DFT results

| Compound | Space group | System | Theory | Remark | Highest-frequency Γ mode without LO–TO splitting [cm⁻¹] |
|---|---|---|---|---|---|
| manganese aluminum | Pm-3m | ε_biax = -0.8% in the (110) plane | optPBE-vdW | without LO-TO splitting | 343 |
| CaAuRuSi2 | I-4m2 | - | MACE-MPA-0 (machine-learned potential) | without LO-TO splitting | 358 |
| ordered Sn0.375Si0.125Ge0.5 | Amm2 | - | MACE-MPA-0 (machine-learned potential) | without LO-TO splitting | 299 |
| NbTi2Mo5 | I4/mmm | - | PET-OMAD-S (machine-learned potential) | without LO-TO splitting | 289 |
| ordered K0.5Na0.5CuSe | P-3m1 | - | HSE | without LO-TO splitting | 192 |
| K2AcScSe4 | P2/m | - | r²SCAN | without LO-TO splitting | 219 |
| WTaTiC3 | P-6 | - | r²SCAN | without LO-TO splitting | 677 |
| MgTi2Pd3 | P4/mmm | - | HSE | without LO-TO splitting | 267 |